DFT results

Calculations on SnCd$_7$BeSi$_7$As$_{12}$P$_4$ [P1, no. 1] with B3LYP yield a mass per unit volume of 4.60 g/cm³ and an energy relative to competing phases of 39 meV/atom.